Computed values

tetragonal-phase (P4mm) BaTiO<sub>3</sub>(001) with SrO-terminated SrRuO<sub>3</sub>(001) top and bottom contacts shorted together, 17 cation planes thick, ending in TiO2, at -2% biaxial strain, cubic perovskite SrRuO3 strained to fit the film, abrupt single-domain model, at the interface that the polarization points toward | r²SCAN+rVV10 (remark: not checked against measurements) | Ti(film)–O(electrode) contacts per unit interface area 6.6 per nm² | shortest distance from a film titanium atom to an electrode oxygen atom 1.83 Å | average Ti(film)–O(electrode) bond length 1.83 Å | O(film)–Sr(electrode) contacts per unit interface area 26.5 per nm² | shortest distance from a film oxygen atom to an electrode strontium atom 2.84 Å | average O(film)–Sr(electrode) bond length 2.84 Å